Simulation summary

Ni at the Σ9 (221)[1-10] symmetric tilt grain boundary in fcc Cu, substituting for Cu, 5.21 solute atoms per nm² by PBEsol + Landauer transport (remark: the same calculation in r2SCAN missed its lab check on pure metals' clean boundaries; the solute hardly binds there; the solute's site lies off the boundary plane; may not be converged) → specific resistance added to the clean boundary's 0.065 fΩ m², specific resistance 0.312 fΩ m², mean electron reflection probability 26.2 %, Landauer conductance per area 0.8409 ×10¹⁵ S/m²
interstitial oxygen at an asymmetric 70° grain boundary in hexagonal close-packed ruthenium, boundary planes (10 $\bar{6}$ $\bar{4}$ 1)/(8 $\bar{6}$ $\bar{2}$ $\bar{9}$), rank 115 among 137 sites, lowest MLIP energy first, solute density 0.99 nm⁻² by r2SCAN + Landauer transport (remark: this method missed its lab check on pure metals' clean boundaries) → specific resistance added to the clean boundary's 0.068 fΩ m², specific resistance 0.828 fΩ m², mean electron reflection probability (incident from the (10 -6 -4 1) grain) 53.9 %, mean electron reflection probability (incident from the (8 -6 -2 -9) grain) 59.4 %, Landauer conductance per area 0.6842 ×10¹⁵ S/m²
F-doped Σ5 (310)[001] symmetric tilt grain boundary in bcc W, interstitial dopant, areal concentration 1.26×10¹⁸ m⁻² by r2SCAN + Landauer transport (remark: this method missed its lab check on pure metals' clean boundaries; may not be converged) → specific resistance added to the clean boundary's 0.080 fΩ m², specific resistance 1.21 fΩ m², mean electron reflection probability 51.3 %, Landauer conductance per area 0.4239 ×10¹⁵ S/m²
Si substituting for Ni at the Σ3 (112)[1-10] symmetric tilt grain boundary in CsCl-type NiAl, 2.49 solute atoms per nm² by LAK + Landauer transport (remark: the same calculation in r2SCAN missed its lab check on pure metals' clean boundaries; the solute changed the boundary's structure; may not be converged) → specific resistance added to the clean boundary's 0.243 fΩ m², specific resistance 0.549 fΩ m², mean electron reflection probability 36.5 %, Landauer conductance per area 0.6637 ×10¹⁵ S/m²
Co substituting for Sc at the Σ5 (210)[001] symmetric tilt grain boundary in L12 Al$_3$Sc, solute coverage of 2.68 nm⁻² by PBEsol + Landauer transport (remark: the same calculation in r2SCAN missed its lab check on pure metals' clean boundaries; may not be converged) → specific resistance added to the clean boundary's 0.92 fΩ m², specific resistance 2.40 fΩ m², mean electron reflection probability 58.1 %, Landauer conductance per area 0.2422 ×10¹⁵ S/m²
Mn at the Σ5 (210)[001] symmetric tilt grain boundary in fcc Rh, taking the place of rhodium atoms, 6.19 solute atoms per square nanometre by LDA + Landauer transport (remark: the same calculation in r2SCAN missed its lab check on pure metals' clean boundaries; what a magnetic solute adds depends strongly on the functional; may not be converged) → specific resistance added to the clean boundary's 0.207 fΩ m², specific resistance 0.524 fΩ m², mean electron reflection probability 55.1 %, Landauer conductance per area 1.053 ×10¹⁵ S/m²
S substituting for Cu at the (211) twin boundary in θ-CuAl2, solute coverage of 1.36 nm⁻² by r2SCAN + Landauer transport (remark: this method missed its lab check on pure metals' clean boundaries; may include another fault beside the boundary; may not be converged) → specific resistance added to the clean boundary's 0.192 fΩ m², specific resistance 1.11 fΩ m², mean electron reflection probability 51.3 %, Landauer conductance per area 0.4638 ×10¹⁵ S/m²
interstitial C at the asymmetric 52.2° grain boundary (3 -4 0)/(2 -11 10) (Σ75) in CsCl-type RuAl, site ranked 40 of 125 from the most stable by a learned potential, 0.75 solute atoms per nm² by PBEsol + Landauer transport (remark: the same calculation in r2SCAN missed its lab check on pure metals' clean boundaries; the solute changed the boundary's structure) → specific resistance added to the clean boundary's 0.217 fΩ m², specific resistance 1.50 fΩ m², mean electron reflection probability (incident from the (3 -4 0) grain) 67.1 %, mean electron reflection probability (incident from the (2 -11 10) grain) 67.2 %, Landauer conductance per area 0.4485 ×10¹⁵ S/m²
Cu solutes at the symmetric Σ11 (113)[1$\bar{1}$0] tilt boundary in fcc Ir, taking the place of iridium atoms, 8.16 solute atoms per square nanometre by r2SCAN + Landauer transport (remark: this method missed its lab check on pure metals' clean boundaries; may not be converged) → specific resistance added to the clean boundary's 0.259 fΩ m², specific resistance 0.543 fΩ m², mean electron reflection probability 52.5 %, Landauer conductance per area 0.9671 ×10¹⁵ S/m²
asymmetric high-angle grain boundary in bcc Mo, Σ33 ($\bar{2}$ $\bar{1}$3 5)/($\bar{3}$ $\bar{3}$ 2), 33.6°, with interstitial O impurity, rank 66 among 90 sites, lowest MLIP energy first, solute density 0.72 nm⁻² by r2SCAN + Landauer transport (remark: this method missed its lab check on pure metals' clean boundaries) → specific resistance added to the clean boundary's 0.075 fΩ m², specific resistance 0.913 fΩ m², mean electron reflection probability (incident from the (-2 -13 5) grain) 52.9 %, mean electron reflection probability (incident from the (-3 -3 2) grain) 52.2 %, Landauer conductance per area 0.5757 ×10¹⁵ S/m²
P substituting for Si at the (113) twin boundary in C54 TiSi$_2$, coverage of 2.79 solute atoms per nm², with c the longest axis and a the shortest by r2SCAN + Landauer transport (remark: this method missed its lab check on pure metals' clean boundaries; may not be converged) → specific resistance added to the clean boundary's 0.28 fΩ m², specific resistance 1.96 fΩ m², mean electron reflection probability 54.0 %, Landauer conductance per area 0.2762 ×10¹⁵ S/m²
C at an interstitial site of the asymmetric 104° (2 $\bar{3}$ 5)/($\bar{1}$ 0 $\bar{1}$) grain boundary in NiSi with the MnP structure, rank 1 among 147 sites, lowest MLIP energy first, solute density 0.79 nm⁻² by LAK + Landauer transport (remark: the same calculation in r2SCAN missed its lab check on pure metals' clean boundaries; may depend on the cell's size; may not be converged) → specific resistance added to the clean boundary's 0 fΩ m², specific resistance 2.01 fΩ m², mean electron reflection probability (incident from the (2 -3 5) grain) 52.8 %, mean electron reflection probability (incident from the (-1 0 -1) grain) 56.1 %, Landauer conductance per area 0.2712 ×10¹⁵ S/m²
Co substituting for Si at the Σ5 (310)[001] symmetric tilt grain boundary in fluorite CoSi2, solute coverage of 1.12 nm⁻² by PBEsol + Landauer transport (remark: the same calculation in r2SCAN missed its lab check on pure metals' clean boundaries; a lower structure may exist; may not be converged) → specific resistance added to the clean boundary's 0.030 fΩ m², specific resistance 2.25 fΩ m², mean electron reflection probability 64.6 %, Landauer conductance per area 0.2864 ×10¹⁵ S/m²